Calculated properties

Li6AsO5Cl [F-43m, cubic], (001) plane strained biaxially by +1.5% | DFT-PBEsol | cell volume per atom: 12 A^3/atom
CdKI2Br [P4/mmm, tetragonal] | SevenNet-0 (machine-learned potential) | cell volume per atom: 40 A^3/atom